Crystal & Symmetry & Method & Volume [A^3/atom] \\
\hline
orthorhombic Cl4 K1 Sb1 & Cmc2₁, orthorhombic & r2SCAN+rVV10 & 30.3 \\